Calculated properties

Within r2SCAN ΔSCF on HSE06 geometries, an O atom (bonded to 1 B at 1.36 Å and 1 Si at 1.62 Å with an angle of 130°; bonded to the added B; 5.2 Å into the amorphous SiO2 from the interface) at a Si dangling bond (backed by three O) with B in place of the Si (charge 0; 4.1 Å into the amorphous SiO2 from the interface) in a stack of SiO2 on Si0.75Ge0.25(110) strained to Si (remark: atoms' shifts narrowly missed their lab check; one small model of the interface) is found to have a core-level O 1s binding-energy shift (relative to the mean line inside the amorphous SiO2 without the defect) of 0.12 eV. Within DFT (PBEsol), the band of the N-H stretch of hydrogen-bonded NH2 bonded to Hf and Si (one mode per cell) at the reacting site before the step N-HfCl3* + NH3 → N-HfCl2(NH2)* + HCl (earlier: HfCl4 binds at N-H and loses Cl as HCl) on β-Si$_3$N$_4$(0001) with NH$_2$ and NH coverages of 6.0 and 6.0 nm⁻² (1.5 nm² cell) (remark: such values missed their lab check in r2SCAN+rVV10) is found to have a harmonic wavenumber of 3163 cm-1. Within DFT (r2SCAN), lattice diffusion of Be in Rh (remark: this method missed its lab check) is found to have a migration barrier of the pair of substitutional Be and a vacancy on Rh sites of 1.21 eV and a migration barrier of the Be interstitial or interstitialcy of 2.32 eV. $\mathrm{Ga_{Hf}}$–$\mathrm{W_{Hf}}$ in HfO$_4$Zr (Pc) (an ordered alloy, in its lowest form at each charge) was studied in hybrid DFT (HSE06) (remark: not checked against measurements), where its transition level above valence band (+1/0) equals 3.34 eV, its pressure coefficient of the transition level's height above the valence band (+1/0) equals 2 meV/GPa and its pressure coefficient of the transition level's depth below the conduction band (+1/0) equals 9 meV/GPa. Within r2SCAN with semicore states, an O atom (bonded to 3 Ga at 1.81 to 1.93 Å) in a-In–Ga–Zn–O with cation ratio In:Ga:Zn = 1:4:1 (defect-free, quenched sample 8) (remark: such values missed their lab check; a learned potential made the glass) is found to have a quadrupole coupling C_Q of ¹⁷O of 4.84 MHz. Within PBEsol on r2SCAN+rVV10 geometries, a shorted capacitor of wurtzite Al0.67Sc0.33N (0001) on Pt(111) and under Zr-ended ZrN(111) (8 cation planes thick, ordered alloy with zigzag chains of the rarer cation, fcc Pt and rock-salt ZrN strained to fit the film, abrupt single-domain model, polarized away from the top interface) (remark: not checked against measurements) is found to have an out-of-plane electric field in the film (negative if it opposes the polarization) of 6.5 MV/cm. Within HISS, $\mathrm{Sc_{Hf}}$–$\mathrm{V_{O}}$ in baddeleyite-type HfO$_2$ (on the O site with 3 Hf neighbours at a mean 2.08 Å, net spin 1 μB at charge 0 and 0 μB at charge -1, in a metastable form at charge -1) (remark: such barriers missed their lab check, and real ones can be far lower) is found to have a classical capture barrier from the configuration-coordinate curves (electron capture at charge 0) of 0.03 eV and a Marcus capture barrier (electron capture at charge 0) of 0.02 eV. Within RPBE//r2SCAN+rVV10, the reaction N-H* + MgCp2 → N-Mg(C5H5)* + CpH (first ligand exchange) on TiN(111), with a full layer of NH in the places of the next N (0.93 nm² cell) (remark: r2SCAN+rVV10 missed its lab check on barriers) is found to have an activation barrier (largest rise from a minimum to a saddle) of 1.28 eV, a transition-state energy (relative to the separated reactants) of 1.59 eV, a reverse barrier (largest rise from a minimum to a saddle) of 1.24 eV and an overall barrier (largest rise from any state to a later one, desorption included) of 1.59 eV. Within hybrid DFT (HSE06), $\mathrm{La_{Al}}$–$\mathrm{Mg_{Al}}$ in sapphire (Al$_2$O$_3$) (charge 0, spin 1/2, about C1 symmetry, nucleus: O with 4 Al at 1.85 to 1.98 Å, 2.58 Å from the atom with the most spin) is found to have an isotropic ¹⁷O hyperfine coupling a of -2.72 MHz, an axial ¹⁷O hyperfine coupling b (A∥ = a + 2b) of -3.84 MHz, a quadrupole coupling eQVzz/h of ¹⁷O of 2.35 MHz, a field-gradient asymmetry η of 0.54, a net spin on the atom (in its Voronoi cell) of 0.020 electrons and a net s spin on the atom (in its PAW sphere) of 0.001 electrons. Within PBE0-D3(BJ)//ωB97X-D3(BJ), the gas-phase protolysis Mo((CH3)3CN)2Cl2 + HI → Mo((CH3)3CN)2ClI + HCl (remark: the same calculation in ωB97M-V missed its lab check on transition metals' reaction enthalpies) is found to have a reaction enthalpy at 298 K of -10.3 kJ/mol. Within r2SCAN-D4/SMD//B3LYP-D4, attack by H$_2$PO$_4$⁻(aq) on the SiON model cluster Si(NH$_2$)$_3$-OSiH$_3$ with rupture of the Si–O bond (3 further explicit waters, etchant at 1 mol/L, associative path) (remark: this method missed its lab check) is found to have a Gibbs energy of the fourth transition state relative to the separated reactants (Si-O forms, 25 °C) of 13.5 kJ/mol, a Gibbs energy of the fourth intermediate relative to the separated reactants (adduct, 25 °C) of -83.6 kJ/mol, a Gibbs energy of the fifth transition state relative to the separated reactants (H transfer, 25 °C) of -12.3 kJ/mol, a Gibbs energy of the fifth intermediate relative to the separated reactants (adduct, 25 °C) of -40.4 kJ/mol, a Gibbs energy of the sixth transition state relative to the separated reactants (Si-O breaks and H transfer, 25 °C) of 12.7 kJ/mol and a Gibbs energy of the product complex relative to the separated reactants (25 °C) of -48.9 kJ/mol. A Ga atom (neighbours O at 1.85, 1.86, 1.86 and 1.88 Å; nearest metal Zn at 2.82 Å; 1.75 Å from the defect) at an O vacancy with one H 3.6 Å away (charge 0; as H on metal; the missing O was bonded to 1 In, 2 Ga and 1 Zn; the metals nearest to the vacant site are Ga at 1.8 Å, Zn at 2.7 Å, Ga at 3.0 Å, Ga at 3.4 Å and Ga at 3.7 Å) in a-InGaZnO$_4$ at a low density of 4.75 g/cm³ was studied in DFT (r2SCAN) (remark: not checked against measurements; a learned potential made the glass; this method's Ga and In couplings were 30 to 70% too small in two measured radicals; the isotropic part lacks core polarization; this form is never the stable one in HSE06), where its isotropic ⁶⁹Ga hyperfine coupling equals 38.6 MHz, its principal ⁶⁹Ga hyperfine value (smallest in size) equals 36.3 MHz, its principal ⁶⁹Ga hyperfine value (middle in size) equals 36.8 MHz and its principal ⁶⁹Ga hyperfine value (largest in size) equals 42.8 MHz. The etch step (*Ge)GeF3 + HF(g) → *GeH + GeF4(g) (HF breaking the last Ge-Ge back bond; once the site has reacted with 2 F2) on Si0.5Ge0.5(100)-(2×1), with one F on each dimer atom (1.22 nm² cell) was studied in transition-state theory on ωB97M-V//r2SCAN+rVV10 (remark: r2SCAN+rVV10 missed its lab check on barriers; one random arrangement of the alloy), where its log10 of the rate of crossing the barrier in s⁻¹ (from the gas at 1 Torr, per free site, 25 °C) equals -26.4, its log10 of the rate of crossing the barrier in s⁻¹ (from the gas at 1 Torr, per free site, 250 °C) equals -14.1, its log10 of the rate of crossing the barrier in s⁻¹ (from the gas at 1 Torr, per free site, 600 °C) equals -7.5, its log10 of the rate constant of crossing the barrier in s⁻¹ (from the adsorbed state, 25 °C) equals -23.3, its log10 of the rate constant of crossing the barrier in s⁻¹ (from the adsorbed state, 250 °C) equals -8.1 and its log10 of the rate constant of crossing the barrier in s⁻¹ (from the adsorbed state, 600 °C) equals 0.0. Within r2SCAN on r2SCAN+rVV10 geometries, an N atom (in C4H12N2Ti; bonded to 2 C and Ti, and to Ir of the surface) of the adsorbed product of the step Ti(NMe2)3* → Ti(NMe2)2* + NMe2* (earlier: Ti(NMe2)4 dissociates at its bond to NMe2) on clean (111) surface of iridium (coverage 0.98 per nm²) (remark: the product may have lower forms) is found to have a Bader charge of N (ground state) of -1.17 e, a Bader charge of N (with the core hole, counting its charge) of -1.17 e and an adsorbate's gain of Bader electrons with the core hole (which overstates the charge transfer) of 0.76. Within r2SCAN+rVV10 on rescaled rev-vdW-DF2 geometries, Mg in place of one Ru atom 3.9 Å below the stepped Ru(10-15) surface (remark: the same calculation in rev-vdW-DF2 missed its lab check on pure metals) is found to have a substitution energy (Mg taken from solid Mg, Ru returned to solid Ru) of 0.48 eV. Within DFT (r2SCAN), 4H-SiC (space group P6₃mc) with 1.56% of the Si atoms replaced by Mg (7.6×10²⁰ cm⁻³) (periodic array of neutral dopants, site beside 4 C (quasi-cubic), at the undoped r2SCAN lattice, site symmetry 3m, no spin-orbit coupling) (remark: not checked against measurements; another form is close in energy, and other methods may prefer it; the valence band edge is ill-defined) is found to have a calculated mean energy of the minority-spin impurity band in the gap (above the valence band edge) of 0.28 eV, a calculated bottom of the minority-spin impurity band in the gap (above the valence band edge) of 0.02 eV, a calculated top of the minority-spin impurity band in the gap (above the valence band edge) of 0.51 eV, a filling of the minority-spin impurity band in the gap of 33 %, a share on Mg of the minority-spin impurity band in the gap of 5 % and a share on Mg's neighbors of the minority-spin impurity band in the gap of 43 %. Zr on Y's site next to interstitial O in cubic Y2O3 (Ia-3) (charge -2, C1 symmetry, atom: the defect's O, with 1 Zr, 3 Y and 6 O as neighbours) was studied in DFT (r2SCAN), where its on-site force constant (stiffest axis, with all other atoms held) equals 17.9 eV/Å², its on-site force constant (middle axis, with all other atoms held) equals 14.8 eV/Å² and its on-site force constant (softest axis, with all other atoms held) equals 10.3 eV/Å². Within LAK on r2SCAN geometries, a Zn atom (bonded to 4 O; 3.60 Å from the defect) at an O vacancy (charge 0; the missing O was bonded to 1 In, 1 Ga and 1 Zn; nearest metals Zn at 1.5 Å, Ga at 1.7 Å, In at 2.5 Å, In at 3.1 Å and Ga at 3.4 Å) in a-In–Ga–Zn–O with cation ratio In:Ga:Zn = 3:2:1 (remark: such values missed their lab check; a learned potential made the glass) is found to have a quadrupole coupling C_Q of ⁶⁷Zn of 24.6 MHz. Within DFT (r2SCAN), the $\mathrm{Ge_{Mg}}$ defect in MgO (net spin 0 μB at charge +2 and 1 μB at charge +1) (remark: one charge is never the lowest (negative U); such energies were too low in their lab check) is found to have a vertical photoionization energy (electron release from charge +1) of 4.06 eV and a vertical emission energy if radiative (hole capture at charge +1) of 1.63 eV. Within hybrid DFT (HSE06), $\mathrm{Si_{Al}}$–$\mathrm{V_{Al}}$ in AlN (net spin 2 μB at charge 0 and 1 μB at charge -1) (remark: such values missed their lab check) is found to have a relaxation energy (charge 0, from the geometry of charge -1) of 0.66 eV, a Huang Rhys factor (charge 0, from the geometry of charge -1) of 10, an effective phonon energy (charge 0, along the 0/-1 configuration coordinate) of 54 meV, a relaxation energy (charge -1, from the geometry of charge 0) of 0.68 eV, a Huang Rhys factor (charge -1, from the geometry of charge 0) of 10 and an effective phonon energy (charge -1, along the 0/-1 configuration coordinate) of 58 meV. Within HISS, a vacancy of O in rutile SnO2 (P42/mnm) (net spin 0 μB at charge +2 and 1 μB at charge +1) is found to have a mass-weighted displacement ΔQ between the charge states (+2/+1) of 3.15 amu^½ Å and a largest displacement of an atom between the charge states (+2/+1) of 0.15 Å. The $\mathrm{Mn_{In}}$ defect in cubic In$_2$O$_3$ (C2-symmetric In site, charge +1, 3 unpaired electrons, no free-carrier scattering, 1e20 defects/cm³) was studied in HSE06 (partly with r2SCAN force constants) + T-matrix and Boltzmann transport (remark: the same calculation in r2SCAN missed its lab check on dopants that give free carriers; the defect's scattering is probably a little low; leaves out scattering by the defect's spin or reorientation), where its mean phonon-defect scattering rate (0.5 THz) equals 0.015 ns⁻¹, its mean phonon-defect scattering rate (1 THz) equals 0.26 ns⁻¹, its mean phonon-defect scattering rate (1.5 THz) equals 1.3 ns⁻¹, its mean phonon-defect scattering rate (2 THz) equals 4.5 ns⁻¹, its mean phonon-defect scattering rate (3 THz) equals 42 ns⁻¹ and its mean phonon-defect scattering rate (4 THz) equals 56 ns⁻¹. Within HSE06+D3(BJ), O_i near the a-HfO$_2$/1L-MoS$_2$ interface (0.1 Å into the monolayer MoS2 from interface 1, bonded to 1 S at charge 0, bonded to 1 H + 1 Hf at charge -2) (remark: one site in one model; the defect moves or rebonds away from this site) is found to have a net spin moment (charge state -2) of 0.00 μB, a length of the O atom's shortest bond, to H (charge state -2) of 0.983 Å and an intrinsic atomic orbital (IAO) charge of the O atom (charge state -2) of -0.83 e. Within DFT (r2SCAN), a free-standing (100) slab, 0.46 nm thick, of AlNb$_3$ (Pm$\bar{3}$n) (3 atomic layers, both faces Al/Nb-terminated) (remark: not checked against measurements; magnetic here, unlike the bulk, perhaps spuriously) is found to have an excess energy over the bulk crystal (0 K, surplus atoms referred to Al metal) of 0.988 eV/atom and an excess energy per nominal surface area (0 K, surplus atoms referred to Al metal) of 2.05 J/m².